Calculated properties

With PBEsol ΔSCF on HSE06 geometries, we obtain for a Si atom (bonded to 3 O at 1.64 to 1.66 Å and 1 Si at 2.32 Å; 1.4 Å from the defect's centre; 4.1 Å into the amorphous SiO2 from the interface) at an O vacancy (charge 0; 5.3 Å into the amorphous SiO2 from the interface) in a stack of SiO₂ on (001)-oriented Si (remark: atoms' shifts narrowly missed their lab check; one small model of the interface; the frozen core made Si's shifts 12% too large in test molecules; includes this model's interface dipole) a Si 2p CLS vs. the average BE inside defect-free Si of 3.09 eV, an initial-state contribution to the Si 2p core-level shift relative to the mean line position inside the defect-free Si of 1.16 eV and a final-state contribution to the Si 2p core-level shift relative to the mean line inside defect-free Si of 1.93 eV.